| crystal | space group | functional | crystal density [g/cm³] | decomposition energy ΔEd (compound minus competing phases) [meV per atom] | cohesion energy [eV per atom] | density of states at the Fermi level [per eV per atom] |
|---|---|---|---|---|---|---|
| Zr2PtSb4 | I4/mmm | r2SCAN+rVV10 | 9.52 | 317 | 4.62 | 0.45 |